First-principles data

With MACE-MPA-0 (machine-learned potential), we obtain for Nb6GaBi (Pm-3) a formation energy of -0.10 eV/atom.

With GGA-PBEsol, we obtain for Al8AsN7 (F-43m) a formation energy of -1.08 eV/atom.

With HSE, we obtain for NbGa (Cmmm) (remark: doubtful: it includes the strain energy of another functional's geometry) a formation energy of -0.34 eV/atom.

Calculations on Ir2NiAu2 (R-3m) with LDA (remark: doubtful: it includes the strain energy of another functional's geometry) yield a formation energy of 0.26 eV/atom.

Calculations on Cu2InCoSe4 (I-42m) with HSE yield a formation energy of -0.51 eV/atom.

With optB88-vdW, we obtain for AlLa2 (C2/c) (remark: doubtful: it includes the strain energy of another functional's geometry) a formation energy of -0.20 eV/atom.

Calculations on Li3AgGe2O6 (P2_1) with r²SCAN+D3(BJ) yield a formation energy of -1.78 eV/atom.

With GGA-PBEsol, we obtain for Cs2KLa3Te3Se3 (P1) a formation energy of -1.61 eV/atom.

With GGA-PBEsol, we obtain for V5NbC2N4 (Amm2) a formation energy of -0.81 eV/atom.

With rVV10, we obtain for Pt3Te2Se4 (Cm) a formation energy of -0.34 eV/atom.

With r²SCAN+D3(BJ), we obtain for ThOHCl (R-3m) a formation energy of -2.62 eV/atom.

Calculations on Ti2MnFePt4 (Cmmm) with PET-OMat-S (machine-learned potential) yield a formation energy of -0.70 eV/atom.

Calculations on zircon-type ScVO4 (I41/amd) with MS0 yield a formation energy of -3.09 eV/atom.

With r²SCAN, we obtain for Hg4STe3 (Cm) a formation energy of -0.17 eV/atom.

Calculations on MgCdSe2 (R3m) with HSE yield a formation energy of -1.08 eV/atom.

With GGA-PBEsol, we obtain for ZrNbCGe (P-3m1) a formation energy of -0.77 eV/atom.